According to r2SCAN, hexagonal MoVNb2Se6 [#182] (temperature: 300) (remark: without scattering by spins) has a lattice thermal conductivity along the most conductive direction at 300 K (BTE, r2SCAN) of 12.43 W m⁻¹ K⁻¹, an isotopically pure average lattice thermal conductivity at 300 K (r2SCAN, BTE) of 9.90 W m⁻¹ K⁻¹, a κ_lat along the a axis at 300 K from the phonon Boltzmann equation in r2SCAN of 12.43 W m⁻¹ K⁻¹, a r2SCAN lattice thermal conductivity κL in the b direction at 300 K from the phonon Boltzmann equation of 12.43 W m⁻¹ K⁻¹ and a κL along c at 300 K (r2SCAN-BTE) of 3.97 W m⁻¹ K⁻¹.
According to r2SCAN, tetragonal AlGa2Fe2N5 [#119] has a bulk modulus of 189 GPa.
At the r²SCAN+rVV10 level, monoclinic Ag2Tl2TeS [#11] shows a formation energy of -0.25 eV/atom.
At the r2SCAN level, tetragonal IrLaCa2Sr [#123] shows an intermediate-to-maximum principal plasma frequency ratio of 1, a flat-surface absorptance averaged over the solar spectrum of 41 %, a visible light transmission (VLT) at 10 nm film thickness of 42 %, a plasmonic quality factor −ε1/ε2 at 633 nm of 0.47, a reflectivity at 633 nm of 58 % and a variation of reflectance R with polarisation at 633 nm of 14 points.
According to r2SCAN, the (0 0 1) facet of tetragonal CaRb4P [#129] has a surface formation energy of 0.09 J m-2.
At the r2SCAN level, YbCuZn2 [Cmcm] shows a shear modulus of 29 GPa and a Young modulus of 76 GPa.
In the lab, LiInTe2 (tetragonal, I-42d) shows a static permittivity of 7.9. According to r²SCAN+rVV10, orthorhombic lithium indium telluride (LiInTe2) [#26] has a static dielectric constant of 9.0.
According to HSE06, rock-salt LaP [Fm-3m] has a theoretical energy band gap of 0.12 eV.
At the r2SCAN level, the (2 2 1) facet of cubic HgEr [#221] shows a surface formation energy of 1.17 J m-2.
According to r2SCAN, hexagonal Zn3AgMg6 [#186] has an intermediate-to-maximum principal plasma frequency ratio of 0.82, a flat-surface absorptance averaged over the solar spectrum of 16 %, a visible light transmission (VLT) at 10 nm film thickness of 20 %, a plasmonic quality factor −ε1/ε2 at 300 nm of 2.49, a reflectivity at 300 nm of 78 % and a variation of reflectance R with polarisation at 300 nm of 6 points.
At the r2SCAN level, Ti2GeO6 [P42/mnm] (remark: without LO-TO splitting) shows a highest-frequency Γ mode without LO–TO splitting of 815 cm-1.
According to r²SCAN+U, with independent particles, PdRh3Mo2O12 [Cmm2] (gap: HSE06, wavelength: 365, period: 100, width: 30, height: 150) has a film refractive index at 365 nm of 2.62 and an extinction coefficient k of the film at 365 nm of 1.39.
According to r²SCAN+rVV10, BiNi2Te3 [P-3m1] has a D_calc of 8.49 g/cm3, an energy relative to the most stable decomposition products of 15 meV atom⁻¹, a crystal binding energy relative to isolated atoms of 3.49 eV/atom and a DOS at the Fermi level of 0.58 per eV per atom.
According to r2SCAN, orthorhombic Nb2Tl2O7 [#46] has a formation energy of -2.15 eV/atom.
At the HSE06 with spin-orbit coupling level, triclinic LuBiB15C11N15H26Te3 [#1] shows a HSE06 overall share of conduction-band-edge spins along a single axis of 50 % and a Rashba character of the spin texture around the valence band maximum in HSE06 of 0.00 %.
According to r2SCAN, the (1 4 1) facet of orthorhombic Mg11Tm3 [#71] has a surface formation energy of 0.87 J m-2.